Calculated properties

With r2SCAN on r2SCAN+rVV10 geometries, we obtain for a surface Ru atom (bonded to 9 Ru, and to C of the adsorbate; level with the adsorbate-free surface's top heavy atom; one of 3 alike) beside intact adsorbed benzene on clean (0001) surface of ruthenium (adsorption density 0.99 nm⁻²) a Bader charge on Ru in the ground state of 0.10 e and a Bader charge on core-ionised Ru, counting the hole's positive charge of -0.20 e.